Simulation summary

[r2SCAN+SOC] Cl6 In1 K2 Na3 (space group #12): valence spin splitting = 0.00 meV, valence spin splitting coefficient α = 0.00 eV Å, conduction spin splitting = 0.00 meV, conduction spin splitting coefficient α = 0.00 eV Å
[r2SCAN+rVV10] Cs2 I4 In1 Tl1 (space group #10): electron density of states mass = 0.51 m_e, effective density of conduction states at 300 K = 9.2e+18 per cm³, distance to the next conduction band = 0.54 eV, hole mass = 2.5 m_e, hole density of states mass = 3.3 m_e, effective density of valence states at 300 K = 1.5e+20 per cm³